First-principles data

Compound; Symmetry; Case; Method; Remark; Surface energy σ [J m⁻²]
rhombohedral ScInO3(0001); R-3; 14.2 Å thick film; RPBE; doubtful: it includes the strain energy of another functional's geometry; 1.11
Ni3Bi4; C2/m; (001) surface, 16.3 Å film; MACE-MPA-0 (machine-learned potential); -; 0.20